Simulation summary

When Y3ScIn2N6 (Pmmm) (+2% biaxial strain in the (001) plane) is calculated with r²SCAN, the volume is 14.0 Å³ per atom.
When Li2AgSb (Cmcm) (+1.6% biaxial strain in the (001) plane) is calculated with LDA, the energy relative to the unstrained cell is 2.156 meV/atom and the mean in-plane stress, positive in tension is 1.105 GPa.
We ran GFN1-xTB (tight binding) on rutile (TiO<sub>2</sub>) and found that its lowest optical phonon at the zone centre (negative if imaginary) is -175.9 cm⁻¹.
We ran EAM (force field) on W3Ag (Cmmm) (at 4.5 GPa) and found that its volume is 16.3 Å³ per atom.
We ran GGA-PBE on TiTaAl<sub>6</sub> (P4/mmm) (-0.5% equibiaxial strain in (001)) and found that its lattice constant a is 3.830 Å, its lattice constant c is 8.640 Å, its density is 5.120 g/cm³, its mean distance to the nearest neighbour is 2.708 Å, its shortest distance from Al to its first shell of neighbours is 2.708 Å and its longest distance from Al to its first shell of neighbours is 2.895 Å.
When CoTa<sub>2</sub>O<sub>6</sub> (P4<sub>2</sub>/mnm) is calculated with SCAN, the net moment is 0.33 μB per atom.
When Sr<sub>2</sub>ZrTiO<sub>6</sub> (I4/m) is calculated with GGA-PBE, the energy of formation is -3.21 eV per atom.
When Cr<sub>3</sub>TaNb<sub>2</sub>C<sub>6</sub> (P-6) is calculated with LDA, the density of states within about 0.4 eV of the Fermi level is 0.439 states/eV per atom.